First-principles data

TiSi2 (titanium silicide) (Fddd), vacancy-mediated Rh diffusion, initial configuration Rh on Si site plus V(Si), ground-state pair has Rh shifted to the Ti site, cell axes ordered a < b < c; PBEsol on r2SCAN geometries (remark: not checked against measurements; activation energies built on it missed their lab check); 3D migration barrier: 1.52 eV; highest transition-state energy among the impurity hops, referenced to the ground-state impurity–vacancy complex: 1.58 eV
ZrSi2 (zirconium silicide) (Cmcm), vacancy-mediated Sn diffusion, on Si's site, paired with a Si vacancy, axes c < a < b; r²SCAN (remark: not checked against measurements; activation energies built on it missed their lab check); Em in the (010) plane: 1.08 eV; upper limit on the migration energy for diffusion in all three dimensions: 2.48 eV; highest transition-state energy among the impurity hops, referenced to the ground-state impurity–vacancy complex: 0.64 eV
WC (P-6m2), Fe migration by the interstitial mechanism; PBEsol on r2SCAN geometries (remark: not checked against measurements); Em in the (001) plane: 2.70 eV; upper limit on the migration energy for diffusion in all three dimensions: 4.91 eV; solution energy at the highest saddle point, relative to bulk Fe: 8.64 eV
zinc-blende InP (F-43m), diffusion of the Hf_In-V_In complex, path: the lowest for long-range travel, charge -2; HSE; activation barrier for hopping: 1.65 eV
Os-Al compound OsAl (Pm-3m), vacancy-mediated In diffusion, on the Al sublattice, in a pair with one Al vacancy; optB86b-vdW on r2SCAN geometries (remark: not checked against measurements; an upper bound; activation energies built on it missed their lab check); 3D migration barrier: 3.94 eV; highest transition-state energy among the impurity hops, referenced to the ground-state impurity–vacancy complex: 3.47 eV
RuSi (ruthenium silicide) (Pm-3m), vacancy-mediated La diffusion, on the Ru sublattice, in a pair with one Ru vacancy; PBEsol on r2SCAN geometries (remark: not checked against measurements; an upper bound; activation energies built on it missed their lab check); 3D migration barrier: 3.40 eV; highest transition-state energy among the impurity hops, referenced to the ground-state impurity–vacancy complex: 0.56 eV
ScAl (Pm-3m), Na migration by the vacancy mechanism, on Al's site, paired with a vacancy of Al; PBEsol on r2SCAN geometries (remark: not checked against measurements; the whole cell distorts, so it may depend on the cell's size; an upper bound; activation energies built on it missed their lab check); 3D migration barrier: 2.70 eV; highest transition-state energy among the impurity hops, referenced to the ground-state impurity–vacancy complex: 1.16 eV
Ir-Al compound IrAl (Pm-3m), vacancy-mediated Bi diffusion, on the Ir sublattice, in a pair with one Ir vacancy; PBEsol on r2SCAN geometries (remark: not checked against measurements; an upper bound; activation energies built on it missed their lab check); 3D migration barrier: 4.07 eV; highest transition-state energy among the impurity hops, referenced to the ground-state impurity–vacancy complex: 1.39 eV
Nb (Im-3m), vacancy-mediated Na diffusion, on the Nb sublattice, in a pair with one Nb vacancy; r²SCAN (remark: not checked against measurements); 3D migration barrier: 0.75 eV; highest transition-state energy among the impurity hops, referenced to the ground-state impurity–vacancy complex: 0.07 eV; Eb(solute–vacancy), with Eb > 0 for attraction: 0.59 eV
diffusion of the pair of substitutional Cl and a vacancy on Si sites along the coherent interface of C54 TiSi2(001) with O-terminated α-quartz SiO2(0001), surface meshes matched 1:1, azimuthal rotation 0.1°, epitaxial strains in SiO2 of -2.9% and -3.4%, Miller indices for a < b < c; RPBE (remark: the same calculation in r2SCAN missed its lab check; an idealized interface); activation energy for migration along [110]: 2.52 eV; in-plane diffusion barrier normal to [110]: 2.52 eV; lowest-direction migration energy relative to bulk: 1.40 eV; migration barrier in the easiest direction minus the bulk's, plus the segregation energy: -2.22 eV
diffusion of the interstitial C along the Σ9 (221)[1-10] symmetric tilt grain boundary in CsCl-type NiAl; r²SCAN (remark: not checked against measurements); activation energy for migration along [1-10]: 0.66 eV; activation energy for migration along [11-4]: 0.99 eV; lowest-direction migration energy relative to bulk: 0.23 eV; migration barrier in the easiest direction minus the bulk's, plus the segregation energy: -0.91 eV
TiC (Fm-3m), Nb migration by the interstitial mechanism; r²SCAN (remark: not checked against measurements); 3D migration barrier: 2.90 eV; solution energy at the highest saddle point, relative to bulk Nb: 10.76 eV; energy of the true interstitial relative to the lowest-energy configuration, in which it occupies a host site: 1.88 eV; diffusion barrier between interstitial sites, excluding paths that rest on a host atom's site: 1.02 eV
diffusion of the pair of substitutional Mg and a vacancy on Si sites in bulk fluorite NiSi2; GGA-PBEsol (remark: not checked against measurements); barrier to migration: 1.25 eV
diffusion of the Si self-interstitial along the coincidence interface of B20 CoSi(001) with N-terminated TiN(111), surface cell ratio 6:15, misorientation 0°, ε1 = 1.5% and ε2 = -2.4% in TiN; RPBE (remark: the same calculation in r2SCAN missed its lab check; an idealized interface; the defect's lowest form includes an antisite, and might come apart; not relaxed in its magnetic state; the interface was relaxed in a higher electronic state); activation energy for migration along [100]: 1.50 eV
Pd2Si (palladium silicide) (P-62m), vacancy-mediated Ir diffusion, on the Pd sublattice, in a pair with one Pd vacancy; optB86b-vdW on r2SCAN geometries (remark: not checked against measurements; activation energies built on it missed their lab check); Em along [001]: 1.43 eV; upper limit on the migration energy for diffusion in all three dimensions: 1.78 eV; highest transition-state energy among the impurity hops, referenced to the ground-state impurity–vacancy complex: 1.43 eV
sinoite (Si2N2O), interstitial vanadium diffusion, path: the lowest for long-range travel along one line, charge +2; HSE (remark: not checked against measurements); activation barrier for hopping: 0.63 eV
ZrB2 (zirconium boride) (P6/mmm), vacancy-mediated Re diffusion, on the Zr sublattice, in a pair with one Zr vacancy; RPBE on r2SCAN geometries (remark: not checked against measurements; activation energies built on it missed their lab check); Em in the (001) plane: 5.66 eV; upper limit on the migration energy for diffusion in all three dimensions: 8.02 eV; highest transition-state energy among the impurity hops, referenced to the ground-state impurity–vacancy complex: 5.66 eV
diffusion of the F interstitial or interstitialcy along the Σ3 (111)[1-10] symmetric tilt grain boundary in rock-salt TiN; GGA-PBEsol (remark: not checked against measurements); activation energy for migration along [1-10]: 2.38 eV; activation energy for migration along [11-2]: 2.38 eV; lowest-direction migration energy relative to bulk: 1.20 eV; migration barrier in the easiest direction minus the bulk's, plus the segregation energy: -0.77 eV
NbSi2 (P6222), Co migration by the vacancy mechanism, on Nb's site, paired with a vacancy of Nb; PBEsol on r2SCAN geometries (remark: not checked against measurements; an upper bound; activation energies built on it missed their lab check); Em along [001]: 4.72 eV; upper limit on the migration energy for diffusion in all three dimensions: 4.86 eV; highest transition-state energy among the impurity hops, referenced to the ground-state impurity–vacancy complex: 3.40 eV
the Mo vacancy on Si-terminated C11b MoSi2(112), top atoms shifted to the lowest form found in the cut's own cell; RPBE (remark: the same calculation in r2SCAN missed its lab check on pure metals' adatoms; its lowest form is Si vacancy plus Mo vacancy plus Si adatom; a lower path may exist; a lower form of the defect may exist; may depend on the cell's size; may not be converged with the cell's size; this form of the face wouldn't be stable in equilibrium); Em (∥ [11-1]): 4.13 eV; E_f + Em, diffusion ∥ [11-1], stoichiometric, 300 °C: 5.36 eV; migration barrier along [11-1] relative to the lowest metastable state on the path: 3.70 eV
diffusion of the pair of substitutional P and a vacancy on Si sites in bulk C11b WSi2; r²SCAN (remark: not checked against measurements); barrier to migration: 0.98 eV
Ta2C (P-3m1), Pt migration by the interstitial mechanism; r²SCAN (remark: not checked against measurements; a lower path may be missing); Em in the (001) plane: 3.75 eV; upper limit on the migration energy for diffusion in all three dimensions: 3.86 eV; solution energy at the highest saddle point, relative to bulk Pt: 9.10 eV